Compound; System; Functional; Remark; Result
aqueous cleavage of the Ge-O bond of Ge(GeH3)3-OH (a cluster model of germanium) by HF with H3O⁺; 3 extra explicit H2O, [preassociated etchant] = 1 M, associative mechanism; ωB97M-V/SMD//B3LYP-D4; this method missed its lab check; "Gibbs energy barrier at 25 °C (largest rise from the reactants or any minimum reached first) 10.1 kJ/mol; log10 of the Eyring rate per bond in s⁻¹ (25 °C, 1 mol/L of preassociated etchant) 11.0"
the aqueous cleavage of the Mo-O bond of MoO2(OH)-OMoO2OH (a cluster model of MoO3) by two HF; 3 further explicit waters, etchant at 1 mol/L, its parts already together, an alternative to the lowest path found, a path on which the metal first binds the new group; LC-ωPBE-D3(BJ)/SMD//B3LYP-D4; "this method missed its lab check; the metal has fewer neighbors than in many solids, so may react far more easily than its film; the metal may hold too few waters; ωB97M-V's barriers on metals are below measured ones; forms with a further bridge, which can be much lower, were left out"; Gibbs energy barrier at 25 °C (largest rise from the reactants or any minimum reached first) 36.9 kJ/mol
aqueous Si(OSiH₃)₃-OH + H₂SO₄ reaction (Si–O cleavage, SiO₂ cluster model); 3 extra explicit H2O, [preassociated etchant] = 1 M, associative mechanism; r2SCAN-D4/SMD//B3LYP-D4; this method missed its lab check; "Gibbs energy barrier at 25 °C (largest rise from the reactants or any minimum reached first) 77.5 kJ/mol; log10 of the Eyring rate per bond in s⁻¹ (25 °C, 1 mol/L of preassociated etchant) -0.8"
cleavage of the Si–Si bond in the Si cluster model SiF₃-SiH₃ by aqueous OH⁻; 1 M etchant, 3 more waters treated explicitly, associative channel, distinct from the lowest-lying path found; r2SCAN-D4/SMD//B3LYP-D4; "this method missed its lab check; rough, as a constrained structure stands in for a saddle"; Gibbs energy barrier at 25 °C (largest rise from the reactants or any minimum reached first) 75.4 kJ/mol
rupture of the Ge–H bond in GeH(GeH₃)₂-H (a cluster representing germanium) on reaction with OH⁻ in aqueous medium; 1 further explicit water, etchant at 1 mol/L, direct path with no adduct; r2SCAN-D4/SMD//B3LYP-D4; "this method missed its lab check; with so few waters the separated reactants lie too high, so the etchant seems too reactive; ωB97M-V's barriers for Ge and SiGe are far above those from measured etch rates"; "Gibbs energy barrier at 25 °C (largest rise from the reactants or any minimum reached first) 98.1 kJ/mol; log10 of the Eyring rate per bond in s⁻¹ (25 °C, 1 mol/L of etchant) -4.4"
aqueous cleavage of the Si-Si bond of SiH3-SiH3 (a cluster model of silicon) by water (helped by HF); 1 M etchant, +3 explicit H2O, direct reaction, no adduct formed; LC-ωPBE-D3(BJ)/SMD//B3LYP-D4; this method missed its lab check; "Gibbs energy barrier at 25 °C (largest rise from the reactants or any minimum reached first) 150.4 kJ/mol; log10 of the Eyring rate per bond in s⁻¹ (25 °C, 1 mol/L of etchant) -13.6"
the aqueous cleavage of the Si-N bond of Si(NHSiH3)2F-NHSiH3 (a cluster model of silicon nitride) by two HF; 3 further explicit waters, etchant at 1 mol/L, its parts already together, an alternative to the lowest path found, associative path; r2SCAN-D4/SMD//B3LYP-D4; "this method missed its lab check; ωB97M-V's Si-N barriers are far below those from measured etch rates"; Gibbs energy barrier at 25 °C (largest rise from the reactants or any minimum reached first) 46.0 kJ/mol
splitting of the Ge-Ge bond by aqueous F⁻ in the Ge(GeH₃)₂F-GeH₃ cluster representing germanium; 3 added explicit waters, c(etchant) = 1 mol/L, along the associative path; ωB97M-V/SMD//B3LYP-D4; "this method missed its lab check; ωB97M-V's barriers for Ge and SiGe are far above those from measured etch rates"; "Gibbs energy barrier at 25 °C (largest rise from the reactants or any minimum reached first) 131.0 kJ/mol; log10 of the Eyring rate per bond in s⁻¹ (25 °C, 1 mol/L of etchant) -10.2; log10 of the second-order Eyring rate constant per bond in L mol⁻¹ s⁻¹ (25 °C, dilute limit) -10.2"